First-principles data

At the r2SCAN+rVV10 level, a surface N atom (bonded to 2 H and Si, and to Hf of the adsorbate; level with the adsorbate-free surface's top heavy atom) beside intact adsorbed HfI4 on amorphous Si3N4 with 4.3 NH2 and 4.3 NH per nm² (coverage 0.86 per nm²) (remark: one small patch, and a learned potential made the glass; the surface is metastable, as it has a lower form; at best metastable, as a reacted form is lower) shows a N-H bond distance of 1.02 Å, a N-Si bond distance of 1.77 Å and a N–Hf(ads) bond length of 2.34 Å.